{"compound": "CaCu6Ge2", "space_group": "R-3m", "method": "DFT (r2SCAN)", "cell volume per atom [Å^3/atom]": 16}
{"compound": "hexagonal Mg₃SiO₅", "space_group": "P6₃mc", "method": "DFT (r2SCAN)", "phononic thermal conductivity κph parallel to the crystallographic a axis at 300 K from the BTE at the r2SCAN level [W m-1 K-1]": 1.73, "b-axis κl at T = 300 K obtained by solving the BTE with the r²SCAN functional [W m-1 K-1]": 1.73, "lattice thermal conductivity along the c axis at 300 K (BTE, r2SCAN) [W m-1 K-1]": 2.18, "Λ50 at 300 K (phonon BTE, r2SCAN) [nm]": 2.2, "average LTC at 300 K excluding isotope scattering, from r2SCAN Boltzmann transport calculations [W m-1 K-1]": 1.90, "four-phonon scattering fraction for heat-carrying modes at 300 K from the Boltzmann transport equation with r2SCAN [%]": 12.7}
{"compound": "triclinic GaS₂", "space_group": "P1̄", "method": "hybrid DFT (HSE06)", "theoretical lowest direct bandgap [eV]": 2.16}
{"compound": "B2 MnZn", "space_group": "Pm-3m", "method": "r2SCAN+DMFT at 600 K with a fixed double counting, paramagnetic, with an assumed rate for phonons", "DMFT resistivity at 600 K [uOhm cm]": 242}